## rutile SnO2, (Al_{Sn}–Al_{Sn}) defect complex, charge 0, spin 1, about C1 symmetry, nucleus: Sn with 6 O at 2.02 to 2.26 Å, 4.86 Å from the atom with the most spin
r2SCAN on HSE06 geometries results
remark: the isotropic part lacks core polarization
isotropic ¹¹⁹Sn hyperfine coupling constant A_iso: 60.9 MHz
¹¹⁹Sn dipolar hyperfine coupling T (A∥ = a_iso + 2T): 2.36 MHz